Simulation summary

beta-silicon nitride, vanadium-on-Si substitution, q = +1, without phonon-carrier scattering, orientational average / HSE06 (partly with r2SCAN force constants) + T-matrix and Boltzmann transport (remark: the same calculation in r2SCAN missed its lab check on dopants that give free carriers; the defect's scattering is probably a little low; this method makes the pure crystal's conductivity far too high; a defect's relative effect may be much too large) / defect concentration nd that lowers κL by 10% at 300 K: 1.3e+19 cm^-3 / defect concentration nd that lowers κL by 50% at 300 K: 1.9e+20 cm^-3
InGaZnO4 with an amorphous structure, reaction Zn-O + NH3 → Zn-NH2 + H-O of one molecule with one Zn-O bond, a single representative Zn–O bond, 1.97 Å, whose attacked Zn has 5 O nearest neighbours and whose leaving O has 1 Ga, 1 Zn and 1 In at angles of 99° and 126° to it / r2SCAN+rVV10 (remark: a learned potential made the glass; other bonds change too; the attacked bond doesn't fully break) / ZPE correction to the barrier measured from the separated reactants (free gas and empty glass): 0.04 eV / reaction-energy zero-point correction ΔZPE (free gas and pristine glass as reference): 0.13 eV
KNbO3(001) thin-film capacitor (polar tetragonal P4mm phase) with Ru-terminated RuAl(001) electrodes at zero bias (short circuit), 16 cation planes thick, ending in NbO2 below and KO above, CsCl-type RuAl strained to fit the film, abrupt single-domain model, polarized toward the top interface / r2SCAN+rVV10 (remark: not checked against measurements; the electrode is strained by up to 5.8%; sensitive to the k-mesh; carriers spilled into the film in r2SCAN+rVV10, so barriers and fields reflect a pinned band edge, not the interface) / out-of-plane electric field E_film (negative if opposed to the polarization P): -2.6 MV/cm
gaseous SnCl2(NCMe), name: (acetonitrile)dichlorotin / binary-encounter-Bethe (BEB) theory on G0W0 levels//ωB97X-D3(BJ) (remark: not checked against measurements) / total ionization cross section at an incident electron energy of 10 eV: 0.0751 Å² / total ionization cross section at an incident electron energy of 12 eV: 0.847 Å² / total ionization cross section at an incident electron energy of 15 eV: 3.28 Å² / total ionization cross section at an incident electron energy of 20 eV: 7.49 Å² / total ionization cross section at an incident electron energy of 30 eV: 13.1 Å² / total ionization cross section at an incident electron energy of 50 eV: 17.2 Å²